Computed values

formula, symmetry, functional, result
SrZrO₃, "Imma, No. 74", r2SCAN with spin–orbit coupling, valence-band spin splitting 0.00 meV; linear spin-splitting coefficient for holes 0.00 eV Å; spin splitting ΔCB 0.00 meV; coefficient α of the linear-in-k spin splitting in the conduction band 0.00 eV Å
KGaPo₂, "I4/mcm, No. 140", r2SCAN with spin–orbit coupling, valence-band spin splitting 0.00 meV; linear spin-splitting coefficient for holes 0.00 eV Å; spin splitting ΔCB 0.00 meV; coefficient α of the linear-in-k spin splitting in the conduction band 0.00 eV Å
Li₂SrSiSe₄, "I4̄2m, No. 121", r2SCAN with spin–orbit coupling, valence-band spin splitting 2 meV; linear spin-splitting coefficient for holes 0.10 eV Å; spin splitting ΔCB 0.00 meV
KSr₂IrH₈, "P3̄m1, No. 164", r2SCAN with spin–orbit coupling, valence-band spin splitting 0.00 meV; linear spin-splitting coefficient for holes 0.00 eV Å; spin splitting ΔCB 0.00 meV; coefficient α of the linear-in-k spin splitting in the conduction band 0.00 eV Å
CuP4S3Br, P-1, r2SCAN with spin–orbit coupling, valence-band spin splitting 0.00 meV; linear spin-splitting coefficient for holes 0.00 eV Å; spin splitting ΔCB 0.00 meV; coefficient α of the linear-in-k spin splitting in the conduction band 0.00 eV Å
KCaNb2O6F, Imma, r2SCAN with spin–orbit coupling, valence-band spin splitting 0.00 meV; linear spin-splitting coefficient for holes 0.00 eV Å; spin splitting ΔCB 0.00 meV; coefficient α of the linear-in-k spin splitting in the conduction band 0.00 eV Å
Ba(NO2)2·H2O, P65, r2SCAN with spin–orbit coupling, valence-band spin splitting 6 meV; spin splitting ΔCB 0.00 meV
alpha-HfF₄, -, r2SCAN with spin–orbit coupling, valence-band spin splitting 0.00 meV; linear spin-splitting coefficient for holes 0.00 eV Å; spin splitting ΔCB 0.00 meV; coefficient α of the linear-in-k spin splitting in the conduction band 0.00 eV Å
C₆H₅Cl₂NaO₄S, "P2₁/c, No. 14", r2SCAN with spin–orbit coupling, valence-band spin splitting 0.00 meV; linear spin-splitting coefficient for holes 0.00 eV Å; spin splitting ΔCB 0.00 meV; coefficient α of the linear-in-k spin splitting in the conduction band 0.00 eV Å
C₂HO₂Br₃, "C2/c, No. 15", r2SCAN with spin–orbit coupling, valence-band spin splitting 0.00 meV; linear spin-splitting coefficient for holes 0.00 eV Å; spin splitting ΔCB 0.00 meV; coefficient α of the linear-in-k spin splitting in the conduction band 0.00 eV Å
Sr₂YTaO₆, "I4/m, No. 87", r2SCAN with spin–orbit coupling, valence-band spin splitting 0.00 meV; linear spin-splitting coefficient for holes 0.00 eV Å; spin splitting ΔCB 0.00 meV; coefficient α of the linear-in-k spin splitting in the conduction band 0.00 eV Å
SbF₅, "C2/c, No. 15", r2SCAN with spin–orbit coupling, valence-band spin splitting 0.00 meV; linear spin-splitting coefficient for holes 0.00 eV Å; spin splitting ΔCB 0.00 meV; coefficient α of the linear-in-k spin splitting in the conduction band 0.00 eV Å
CaTiS3, P1, r2SCAN with spin–orbit coupling, valence-band spin splitting 6 meV; spin splitting ΔCB 0.00 meV
CsBiMgTe₃, "P2₁/m, No. 11", r2SCAN with spin–orbit coupling, valence-band spin splitting 0.00 meV; linear spin-splitting coefficient for holes 0.00 eV Å; spin splitting ΔCB 0.00 meV; coefficient α of the linear-in-k spin splitting in the conduction band 0.00 eV Å
RbNa₂AlF₆, "P2₁/c, No. 14", r2SCAN with spin–orbit coupling, valence-band spin splitting 0.00 meV; linear spin-splitting coefficient for holes 0.00 eV Å; spin splitting ΔCB 0.00 meV; coefficient α of the linear-in-k spin splitting in the conduction band 0.00 eV Å
YBi₃Se₆, "P2₁/m, No. 11", r2SCAN with spin–orbit coupling, valence-band spin splitting 0.00 meV; linear spin-splitting coefficient for holes 0.00 eV Å; spin splitting ΔCB 0.00 meV; coefficient α of the linear-in-k spin splitting in the conduction band 0.00 eV Å
YPdScSe₃, "Cmcm, No. 63", r2SCAN with spin–orbit coupling, valence-band spin splitting 0.00 meV; linear spin-splitting coefficient for holes 0.00 eV Å; spin splitting ΔCB 0.00 meV; coefficient α of the linear-in-k spin splitting in the conduction band 0.00 eV Å
C₁₆H₁₁N₂OP, "P1̄, No. 2", r2SCAN with spin–orbit coupling, valence-band spin splitting 0.00 meV; linear spin-splitting coefficient for holes 0.00 eV Å; spin splitting ΔCB 0.00 meV; coefficient α of the linear-in-k spin splitting in the conduction band 0.00 eV Å
C₁₂H₁₁NO₃S₂, "P1̄, No. 2", r2SCAN with spin–orbit coupling, valence-band spin splitting 0.00 meV; linear spin-splitting coefficient for holes 0.00 eV Å; spin splitting ΔCB 0.00 meV; coefficient α of the linear-in-k spin splitting in the conduction band 0.00 eV Å
Tl₃Ca₂Cl₇, "Cmmm, No. 65", r2SCAN with spin–orbit coupling, valence-band spin splitting 0.00 meV; linear spin-splitting coefficient for holes 0.00 eV Å; spin splitting ΔCB 0.00 meV; coefficient α of the linear-in-k spin splitting in the conduction band 0.00 eV Å
Cs2Sr2AsP, P4mm, r2SCAN with spin–orbit coupling, valence-band spin splitting 8 meV; linear spin-splitting coefficient for holes 0.11 eV Å; spin splitting ΔCB 0.00 meV
Ag₂BiSbS₄, "Imma, No. 74", r2SCAN with spin–orbit coupling, valence-band spin splitting 0.00 meV; linear spin-splitting coefficient for holes 0.00 eV Å; spin splitting ΔCB 0.00 meV; coefficient α of the linear-in-k spin splitting in the conduction band 0.00 eV Å
TlCaVS₄, "P2₁/m, No. 11", r2SCAN with spin–orbit coupling, valence-band spin splitting 0.00 meV; linear spin-splitting coefficient for holes 0.00 eV Å; spin splitting ΔCB 0.00 meV; coefficient α of the linear-in-k spin splitting in the conduction band 0.00 eV Å
AgBi₂RhO₆, "R3, No. 146", r2SCAN with spin–orbit coupling, valence-band spin splitting 81 meV; linear spin-splitting coefficient for holes 0.45 eV Å; spin splitting ΔCB 61 meV; coefficient α of the linear-in-k spin splitting in the conduction band 0.44 eV Å